Calculated properties

At the r²SCAN+rVV10 level, the reaction MoCl5 → MoCl4* + Cl* at a full inhibitor layer of aniline (bound by aniline + OH* → C6H6N* + H2O; 4.2 per nm²) on amorphous HfO2 with 6.7 OH per 100 Å² of surface (1.19 nm² periodic slab model) (remark: an unconfirmed saddle; one patch of a glass that a learned potential made) shows a net Bader charge of the reacting Hf atom at the TS of 2.66 e, a net Bader charge of the reacting O atom at the TS of -1.28 e, a net Bader charge of the reacting Mo atom at the TS of 1.90 e and a net Bader charge of the reacting Cl atom at the TS of -0.65 e.